Simulation summary

Y5N3Te3 [Cmcm] was studied in r2SCAN meta-GGA, where its B_0 equals 29 GPa.